{"formula": "zinc-blende Si0.5Ge0.5", "xc": "HSE06 hybrid DFT", "volume [Å³ per atom]": 21}
{"formula": "tetragonal Gd3ZrO", "sg": "P-4m2", "xc": "DFT (PBEsol)", "formation energy [eV per atom]": -1.1}